orthorhombic TaNb$_{3}$N$_{4}$ (space group Pmm2, #25); revPBE; density of states within about 0.4 eV of the Fermi level: 0.198 states/eV per atom
monoclinic Ta$_{2}$Mo$_{2}$CN (space group P2/m, #10); SCAN; density of states within about 0.4 eV of the Fermi level: 0.468 states/eV per atom
orthorhombic MnFeCo$_{6}$ (space group Pmm2, #25), SL with (m, n) = (1, 1); optB86b-vdW (remark: doubtful); density of states within about 0.4 eV of the Fermi level: 1.357 states/eV per atom; spin polarisation near the Fermi level: -20.31 %; largest spin moment on one atom: 2.343 μB
monoclinic Pd$_{2}$CoNiGe$_{2}$Si$_{2}$ (space group Pm, #6), SL with (m, n) = (2, 2); DFT-PBEsol (remark: doubtful: the average over energy may be far from the value at the Fermi level itself, and can even change the other way); density of states within about 0.4 eV of the Fermi level: 0.314 states/eV per atom
trigonal PtTeSe (space group P3m1, #156); DFT-PBE; density of states within about 0.4 eV of the Fermi level: 0.316 states/eV per atom
trigonal TaTiNb$_{2}$C$_{2}$ (space group P3m1, #156), SL with (m, n) = (2, 2); RPBE; density of states within about 0.4 eV of the Fermi level: 0.587 states/eV per atom
tetragonal Fe$_{2}$Ni$_{2}$Co (space group P4/m, #83), SL with (m, n) = (1, 1); DFT-PBEsol (remark: doubtful: the average over energy may be far from the value at the Fermi level itself, and can even change the other way); density of states within about 0.4 eV of the Fermi level: 0.929 states/eV per atom; spin polarisation near the Fermi level: -38.25 %
cubic NiPt$_{2}$ (space group Fm-3m, #225); DFT-PBE; density of states within about 0.4 eV of the Fermi level: 1.337 states/eV per atom; spin polarisation near the Fermi level: -28.98 %; largest spin moment on one atom: 0.871 μB
VWSi2C4 (space group P3m1), 1 + 1 superlattice; DFT-PBE; density of states within about 0.4 eV of the Fermi level: 0.471 states/eV per atom
1T-TiSeS (space group P3m1, #156), SL with (m, n) = (1, 1); PBE+D3(BJ) (remark: doubtful); density of states within about 0.4 eV of the Fermi level: 0.280 states/eV per atom
orthorhombic FeCoPtNi (space group Pmmm, #47); DFT-PBEsol; density of states within about 0.4 eV of the Fermi level: 0.839 states/eV per atom; spin polarisation near the Fermi level: -39.81 %; largest spin moment on one atom: 2.848 μB
TaNb5C6 (space group P-62m); DFT-PBEsol; density of states within about 0.4 eV of the Fermi level: 0.454 states/eV per atom
tetragonal TiWCo$_{4}$Al$_{2}$ (space group P4/mmm, #123), SL with (m, n) = (1, 1); DFT-PBEsol; density of states within about 0.4 eV of the Fermi level: 0.744 states/eV per atom; spin polarisation near the Fermi level: 30.20 %; largest spin moment on one atom: 0.891 μB
monoclinic TaNbRe$_{2}$ (space group C2/m, #12); DFT-PBEsol; density of states within about 0.4 eV of the Fermi level: 0.570 states/eV per atom
monoclinic Mn$_{2}$S$_{2}$TeSe (space group P2/m, #10), SL with (m, n) = (2, 2); rev-vdW-DF2; density of states within about 0.4 eV of the Fermi level: 0.528 states/eV per atom; spin polarisation near the Fermi level: -25.08 %; largest spin moment on one atom: 2.795 μB
monoclinic Si$_{3}$Ge$_{3}$Sn$_{2}$ (space group Pm, #6), SL with (m, n) = (1, 1); rSCAN; density of states within about 0.4 eV of the Fermi level: 0.077 states/eV per atom